Relaxed structures from a DFT study of Si on C's site at the C core of the 90° Shockley partial in SiC (F-43m)

They can include metastable forms and reference structures, such as a clean host or a free molecule. Learned potentials proposed many of the starting structures, and made any amorphous part.

The defect in the dipole's cell (C287Si289), relaxed in r2SCAN:
576
Lattice="15.0888 -15.1411 0.0158 16.9147 15.1411 -0.0209 0 0 12.3218" pbc="T T T"
Si 17.461 -12.286 0.011
C 12.059 -10.408 0.009
Si 13.841 -9.775 0.01
C 8.444 -7.875 0.017
C 13.825 -7.881 0.007
Si 15.609 -7.254 0.006
C 15.643 -5.364 0.006
C 20.911 -5.401 0.005
Si 22.679 -4.819 0.019
Si 6.601 -4.691 0.011
Si 17.429 -4.736 0.004
C 22.707 -2.951 0.019
C 27.846 -2.916 -0.001
C 6.526 -2.801 0.006
C 12.192 -2.823 0.001
C 17.533 -2.847 0.002
Si 2.878 -2.194 0.011
Si 14.029 -2.197 0.003
C 2.623 -0.307 0.032
C 14.288 -0.314 0.004
Si 0.821 0.322 0.003
Si 6.053 0.361 0.017
C 16.277 2.211 -0.001
C 27.273 2.167 -0.002
Si 18.079 2.842 -0.004
Si 29.051 2.837 -0.008
Si 12.824 2.897 0
C 18.154 4.733 0.001
C 23.55 4.694 0.024
C 12.868 4.762 0.005
Si 25.354 5.339 0.004
Si 14.63 5.377 0.002
Si 19.95 5.356 0.005
C 9.341 7.238 -0.004
C 14.638 7.254 0.004
C 19.967 7.254 0.002
Si 11.106 7.846 0.017
Si 16.401 7.888 -0.001
Si 21.755 7.894 0.006
C 11.082 9.709 0.04
C 16.365 9.775 -0.005
C 21.731 9.794 -0.004
Si 12.828 10.354 0
Si 18.129 10.41 -0.008
C 18.035 12.299 -0.016
Si 24.488 -2.486 0.096
Si 10.912 0.501 0.139
Si 23.544 2.768 0.053
Si 25.146 -0.427 0.683
Si 8.814 0.505 1.167
C 9.409 -2.73 1.449
C 26.853 -0.479 1.418
C 13.057 -12.934 1.547
C 14.741 -10.405 1.549
C 20.033 -10.368 1.531
Si 16.508 -9.772 1.548
C 11.131 -7.883 1.547
C 16.491 -7.886 1.546
C 21.777 -7.885 1.538
Si 12.931 -7.252 1.548
Si 18.26 -7.254 1.544
C 12.965 -5.351 1.548
C 18.286 -5.373 1.545
C 7.55 -5.293 1.547
Si 20.06 -4.76 1.546
Si 9.367 -4.658 1.508
Si 14.769 -4.73 1.547
C 20.136 -2.875 1.543
C 14.873 -2.837 1.548
Si 11.336 -2.151 1.527
Si 16.689 -2.206 1.539
C 22.098 -0.383 1.536
C 16.925 -0.32 1.526
Si 18.747 0.308 1.499
Si 30.195 0.311 1.516
C 3.264 2.229 1.534
C 13.647 2.218 1.541
C 18.96 2.196 1.53
C 8.449 2.318 1.466
Si 15.424 2.849 1.541
Si 20.796 2.802 1.534
Si 4.985 2.903 1.517
Si 10.201 2.946 1.525
C 15.496 4.736 1.542
C 20.848 4.709 1.543
C 26.247 4.671 1.54
C 10.221 4.794 1.538
Si 6.699 5.4 1.508
Si 11.991 5.378 1.544
Si 17.275 5.368 1.54
C 17.292 7.259 1.54
C 22.666 7.26 1.548
Si 13.749 7.872 1.545
Si 19.072 7.893 1.539
C 13.716 9.749 1.545
C 19.042 9.789 1.535
Si 15.465 10.397 1.535
Si 20.822 10.434 1.534
C 15.375 12.283 1.523
Si 17.115 12.931 1.523
C 16.903 14.822 1.519
Si 14.82 -12.295 1.55
Si 11.135 -9.799 1.552
Si 23.548 -7.297 1.551
Si 7.545 -7.225 1.558
C 23.543 -5.447 1.559
Si 25.299 -4.846 1.629
C 3.827 -2.811 1.555
Si 21.91 -2.281 1.557
Si 27.001 -2.337 1.566
Si 5.612 -2.142 1.568
C 5.341 -0.256 1.613
C 11.754 -0.3 1.589
Si 3.486 0.344 1.564
Si 13.496 0.328 1.559
Si 26.278 2.731 1.561
Si 22.653 5.339 1.565
C 11.991 7.24 1.555
C 25.277 -3.002 1.719
C 24.366 2.161 1.673
Si 23.747 0.31 2.126
C 9.092 -0.277 2.893
Si 8.601 -2.102 3.021
C 29.343 -0.331 3.047
Si 27.505 0.273 3.008
Si 7.58 2.947 3.015
C 7.582 4.801 3.043
C 15.72 -12.926 3.09
Si 17.469 -12.286 3.093
C 12.057 -10.416 3.089
C 17.398 -10.402 3.087
Si 13.839 -9.779 3.088
Si 19.152 -9.761 3.081
C 8.443 -7.877 3.096
C 13.824 -7.885 3.087
C 19.133 -7.889 3.083
Si 15.608 -7.256 3.086
Si 20.896 -7.275 3.08
Si 10.237 -7.226 3.084
C 15.641 -5.367 3.085
C 20.902 -5.417 3.085
C 10.256 -5.3 3.071
Si 22.669 -4.843 3.091
Si 12.079 -4.703 3.087
Si 17.425 -4.739 3.084
Si 6.652 -4.633 3.093
C 22.666 -3.012 3.093
C 17.521 -2.852 3.083
C 27.866 -2.914 3.112
C 12.161 -2.805 3.096
C 6.648 -2.667 3.092
Si 2.871 -2.196 3.088
Si 14.019 -2.192 3.091
Si 19.307 -2.232 3.082
C 2.632 -0.306 3.088
C 14.289 -0.309 3.112
C 19.495 -0.342 3.072
Si 0.834 0.323 3.074
Si 10.863 0.346 3.091
Si 16.094 0.322 3.086
Si 21.264 0.26 3.058
C 11.015 2.236 3.06
C 16.283 2.21 3.078
C 21.651 2.155 3.106
C 27.262 2.168 3.073
C 5.825 2.352 3.069
Si 18.084 2.84 3.074
Si 29.046 2.828 3.064
Si 12.79 2.853 3.076
C 12.848 4.733 3.083
C 18.159 4.735 3.078
C 23.54 4.711 3.136
Si 25.354 5.338 3.088
Si 9.345 5.398 3.074
Si 14.619 5.362 3.081
Si 19.955 5.36 3.082
C 14.631 7.243 3.083
C 9.341 7.25 3.082
C 19.977 7.266 3.079
Si 11.112 7.841 3.102
Si 16.397 7.883 3.079
Si 21.77 7.911 3.084
C 11.099 9.691 3.13
C 16.363 9.77 3.075
C 21.763 9.834 3.075
Si 12.836 10.352 3.097
Si 18.126 10.408 3.073
C 18.031 12.297 3.065
Si 14.483 12.917 3.066
Si 6.018 0.502 3.215
Si 23.528 2.801 3.197
Si 24.34 -2.324 3.265
C 23.74 -0.497 3.87
Si 8.108 0.511 4.251
C 22.224 -0.504 4.462
C 26.733 -0.378 4.547
C 8.44 2.321 4.55
C 13.05 -12.934 4.628
Si 14.817 -12.297 4.63
C 14.739 -10.407 4.629
C 20.032 -10.363 4.631
Si 11.153 -9.776 4.63
Si 16.507 -9.773 4.628
C 11.141 -7.869 4.623
C 16.489 -7.888 4.626
C 21.78 -7.88 4.621
Si 18.258 -7.257 4.623
Si 23.549 -7.283 4.636
Si 7.543 -7.226 4.637
Si 12.936 -7.247 4.625
C 12.969 -5.351 4.623
C 18.282 -5.379 4.625
C 23.546 -5.427 4.641
C 7.549 -5.296 4.633
Si 20.054 -4.772 4.624
Si 9.364 -4.661 4.623
Si 14.771 -4.731 4.625
C 20.117 -2.901 4.626
C 3.81 -2.829 4.623
C 14.877 -2.842 4.625
C 9.402 -2.733 4.619
Si 21.882 -2.337 4.622
Si 26.963 -2.272 4.629
Si 16.686 -2.207 4.624
Si 5.578 -2.143 4.628
C 16.915 -0.321 4.627
Si 3.426 0.336 4.647
Si 13.431 0.338 4.648
Si 18.707 0.315 4.617
Si 30.192 0.313 4.588
C 3.258 2.23 4.623
C 13.635 2.219 4.62
C 18.94 2.205 4.62
Si 15.421 2.845 4.617
Si 20.766 2.824 4.628
Si 26.349 2.816 4.638
Si 4.982 2.91 4.62
Si 10.196 2.9 4.598
C 15.494 4.733 4.62
C 20.836 4.725 4.628
C 26.283 4.719 4.621
C 10.218 4.765 4.608
Si 6.701 5.4 4.594
Si 11.986 5.366 4.625
Si 17.274 5.365 4.619
C 11.992 7.23 4.637
C 17.291 7.255 4.618
C 22.661 7.272 4.632
Si 13.752 7.863 4.627
Si 19.07 7.888 4.619
C 13.724 9.736 4.629
C 19.039 9.781 4.612
Si 15.469 10.394 4.617
Si 20.816 10.426 4.613
C 15.382 12.283 4.607
Si 17.121 12.931 4.606
C 16.915 14.825 4.595
Si 25.303 -4.823 4.675
C 25.277 -2.965 4.727
Si 11.293 -2.154 4.651
C 5.168 -0.281 4.682
C 11.572 -0.27 4.695
C 24.564 2.162 4.742
Si 22.64 5.358 4.653
Si 24.988 0.275 4.987
C 7.828 -0.283 5.96
Si 8.32 -2.136 6.093
C 19.598 -0.338 6.114
C 29.37 -0.339 6.128
Si 21.461 0.261 6.066
Si 27.573 0.262 6.086
C 21.678 2.161 6.141
C 5.877 2.257 6.145
Si 7.59 2.934 6.102
C 7.581 4.79 6.128
Si 9.347 5.386 6.147
C 18.039 12.298 6.148
Si 14.477 12.906 6.143
C 15.717 -12.925 6.172
Si 17.464 -12.283 6.173
C 12.056 -10.412 6.171
C 17.398 -10.396 6.169
Si 13.839 -9.777 6.171
Si 19.151 -9.742 6.163
C 8.442 -7.876 6.177
C 13.823 -7.882 6.168
C 19.138 -7.869 6.164
Si 15.608 -7.254 6.167
Si 20.908 -7.256 6.162
Si 10.241 -7.237 6.164
C 15.641 -5.364 6.167
C 20.927 -5.382 6.166
C 10.27 -5.326 6.151
Si 22.701 -4.788 6.181
Si 6.601 -4.69 6.171
Si 12.088 -4.714 6.163
Si 17.427 -4.736 6.165
C 22.752 -2.902 6.183
C 27.85 -2.917 6.165
C 6.526 -2.8 6.167
C 12.191 -2.823 6.162
C 17.526 -2.847 6.164
Si 2.881 -2.194 6.173
Si 14.027 -2.198 6.165
Si 19.32 -2.223 6.157
C 2.629 -0.307 6.197
C 14.284 -0.315 6.167
Si 0.829 0.323 6.17
Si 16.079 0.323 6.158
Si 6.055 0.362 6.177
C 16.273 2.211 6.161
C 27.273 2.159 6.166
C 11.072 2.344 6.154
Si 18.073 2.844 6.159
Si 23.537 2.767 6.221
Si 29.051 2.832 6.155
Si 12.825 2.895 6.161
C 18.151 4.735 6.162
C 23.544 4.694 6.186
C 12.87 4.759 6.165
Si 25.35 5.337 6.164
Si 14.631 5.375 6.163
Si 19.946 5.36 6.166
C 9.342 7.24 6.155
C 14.64 7.251 6.165
C 19.966 7.258 6.163
Si 11.107 7.849 6.175
Si 16.403 7.886 6.16
Si 21.753 7.899 6.167
C 11.085 9.714 6.199
C 16.369 9.772 6.157
C 21.73 9.797 6.156
Si 12.832 10.353 6.163
Si 18.132 10.409 6.154
Si 24.524 -2.32 6.32
Si 10.912 0.5 6.3
C 25.067 -0.494 6.777
Si 8.814 0.505 7.327
C 26.597 -0.493 7.485
C 9.409 -2.73 7.61
C 22.147 -0.381 7.644
C 8.45 2.318 7.627
C 13.06 -12.934 7.707
Si 14.821 -12.294 7.711
C 14.742 -10.404 7.709
C 20.034 -10.367 7.692
Si 11.133 -9.8 7.712
Si 16.509 -9.771 7.708
C 11.13 -7.883 7.707
C 16.492 -7.884 7.706
C 21.777 -7.884 7.698
Si 12.93 -7.252 7.709
Si 18.262 -7.251 7.705
Si 23.548 -7.297 7.709
Si 7.544 -7.223 7.718
C 12.964 -5.351 7.709
C 18.29 -5.37 7.704
C 23.544 -5.449 7.716
C 7.55 -5.292 7.708
Si 20.064 -4.755 7.706
Si 9.367 -4.657 7.669
Si 14.769 -4.73 7.708
C 20.142 -2.871 7.7
C 3.829 -2.811 7.717
C 14.872 -2.837 7.71
Si 21.916 -2.274 7.71
Si 26.97 -2.333 7.713
Si 11.335 -2.151 7.689
Si 16.687 -2.205 7.703
Si 5.614 -2.142 7.729
C 16.922 -0.318 7.693
Si 3.491 0.345 7.726
Si 13.495 0.327 7.723
Si 18.742 0.312 7.668
Si 30.186 0.312 7.671
C 3.266 2.23 7.695
C 13.646 2.218 7.703
C 18.953 2.201 7.692
Si 26.27 2.73 7.708
Si 15.423 2.849 7.704
Si 20.787 2.811 7.696
Si 4.987 2.904 7.678
Si 10.201 2.945 7.685
C 15.496 4.736 7.704
C 20.843 4.716 7.703
C 26.243 4.671 7.698
C 10.222 4.792 7.698
Si 22.648 5.348 7.721
Si 6.699 5.401 7.668
Si 11.992 5.375 7.702
Si 17.274 5.369 7.703
C 11.994 7.235 7.709
C 17.292 7.259 7.702
C 22.664 7.266 7.706
Si 13.751 7.87 7.705
Si 19.072 7.893 7.702
C 13.718 9.746 7.705
C 19.044 9.788 7.697
Si 15.467 10.394 7.696
Si 20.822 10.435 7.696
C 15.377 12.279 7.684
Si 17.115 12.93 7.684
C 16.898 14.822 7.679
Si 25.295 -4.845 7.776
C 5.344 -0.256 7.775
C 11.753 -0.3 7.752
C 24.374 2.116 7.803
C 25.267 -3 7.858
Si 23.894 0.238 8.003
C 9.091 -0.276 9.054
Si 27.425 0.264 9.121
C 15.721 -12.925 9.249
C 12.054 -10.417 9.249
C 17.398 -10.402 9.248
Si 13.838 -9.78 9.248
Si 19.152 -9.761 9.242
C 13.824 -7.885 9.247
C 19.132 -7.889 9.244
Si 15.608 -7.256 9.246
Si 20.895 -7.277 9.24
Si 10.238 -7.225 9.244
C 15.644 -5.366 9.245
C 20.902 -5.419 9.244
C 10.257 -5.298 9.232
Si 22.668 -4.851 9.249
Si 12.08 -4.702 9.248
Si 17.429 -4.736 9.244
C 22.673 -3.022 9.242
C 17.529 -2.848 9.242
Si 2.872 -2.196 9.249
Si 19.318 -2.224 9.238
Si 8.601 -2.102 9.183
C 2.634 -0.306 9.246
C 19.539 -0.335 9.22
C 29.297 -0.336 9.17
Si 0.836 0.324 9.229
Si 21.335 0.269 9.184
C 11.015 2.236 9.221
C 16.283 2.211 9.242
C 27.252 2.168 9.219
C 5.825 2.351 9.23
Si 18.084 2.842 9.238
Si 29.041 2.823 9.218
Si 7.58 2.946 9.176
Si 12.789 2.853 9.238
C 12.847 4.733 9.243
C 18.158 4.736 9.241
C 7.581 4.799 9.203
Si 25.352 5.342 9.243
Si 9.344 5.394 9.233
Si 14.619 5.362 9.243
Si 19.955 5.361 9.244
C 9.34 7.246 9.24
C 14.63 7.243 9.245
C 19.977 7.267 9.241
Si 16.397 7.882 9.241
Si 21.771 7.912 9.245
C 16.363 9.769 9.237
C 21.763 9.834 9.236
Si 12.83 10.352 9.249
Si 18.127 10.407 9.234
C 18.031 12.295 9.225
Si 14.47 12.914 9.215
Si 17.47 -12.286 9.253
C 8.443 -7.874 9.255
Si 6.653 -4.633 9.254
C 27.852 -2.908 9.259
C 12.162 -2.804 9.258
C 6.648 -2.667 9.253
Si 14.019 -2.191 9.253
C 14.29 -0.308 9.275
Si 10.862 0.346 9.253
Si 16.096 0.324 9.251
C 21.657 2.164 9.254
Si 23.525 2.801 9.314
C 23.539 4.711 9.274
Si 11.113 7.832 9.253
C 11.1 9.677 9.27
Si 24.357 -2.354 9.401
Si 6.018 0.501 9.377
C 23.836 -0.512 9.828
Si 8.108 0.511 10.413
C 22.308 -0.508 10.563
C 26.749 -0.379 10.703
Si 30.181 0.312 10.723
C 8.44 2.32 10.711
C 16.909 14.825 10.74
C 13.046 -12.935 10.78
Si 14.815 -12.298 10.788
C 14.738 -10.408 10.789
C 20.03 -10.366 10.791
Si 11.157 -9.769 10.789
Si 16.506 -9.774 10.788
C 11.143 -7.865 10.783
C 16.488 -7.888 10.787
C 21.775 -7.887 10.781
Si 18.258 -7.257 10.784
Si 23.545 -7.295 10.795
Si 7.544 -7.226 10.797
Si 12.938 -7.244 10.786
C 18.283 -5.378 10.784
C 23.539 -5.444 10.801
C 7.55 -5.297 10.794
C 12.972 -5.349 10.783
Si 25.305 -4.866 10.817
Si 20.056 -4.772 10.783
Si 9.364 -4.66 10.784
Si 14.774 -4.729 10.785
C 25.283 -3.036 10.839
C 20.128 -2.896 10.779
C 3.81 -2.83 10.784
C 14.882 -2.841 10.786
C 9.402 -2.733 10.781
Si 21.9 -2.338 10.765
Si 26.949 -2.28 10.784
Si 11.293 -2.153 10.813
Si 16.694 -2.205 10.783
Si 5.577 -2.144 10.789
C 5.167 -0.282 10.843
C 16.934 -0.319 10.784
Si 3.424 0.335 10.807
Si 13.431 0.34 10.81
Si 18.738 0.313 10.767
C 3.257 2.228 10.783
C 13.635 2.221 10.783
C 18.948 2.204 10.78
C 24.552 2.228 10.833
Si 15.421 2.847 10.78
Si 20.776 2.82 10.781
Si 26.351 2.838 10.783
Si 4.981 2.908 10.781
Si 10.195 2.9 10.76
C 15.493 4.734 10.783
C 20.84 4.722 10.788
C 26.288 4.733 10.78
C 10.217 4.765 10.769
Si 6.699 5.395 10.754
Si 11.985 5.367 10.786
Si 17.274 5.365 10.781
Si 22.646 5.352 10.806
C 11.989 7.231 10.796
C 17.29 7.256 10.781
C 22.664 7.268 10.79
Si 13.749 7.865 10.786
Si 19.07 7.888 10.781
C 13.719 9.74 10.785
C 19.039 9.781 10.774
Si 15.465 10.395 10.775
Si 20.816 10.425 10.775
C 15.376 12.285 10.76
Si 17.117 12.932 10.761
C 11.571 -0.269 10.856
Si 24.974 0.381 10.936
C 7.827 -0.284 12.122
Si 21.516 0.259 12.223
Si 27.624 0.278 12.234
C 15.713 -12.927 12.331
C 17.395 -10.4 12.329
Si 19.147 -9.747 12.324
C 19.132 -7.877 12.325
Si 20.9 -7.267 12.322
Si 10.242 -7.235 12.325
C 10.272 -5.325 12.312
Si 12.09 -4.713 12.323
Si 19.331 -2.224 12.314
Si 8.32 -2.136 12.255
C 19.63 -0.342 12.266
C 29.405 -0.334 12.271
Si 16.086 0.322 12.313
C 21.694 2.157 12.298
C 5.876 2.256 12.306
C 11.071 2.345 12.315
Si 7.589 2.933 12.263
C 7.58 4.788 12.289
Si 9.345 5.384 12.309
Si 14.477 12.91 12.298
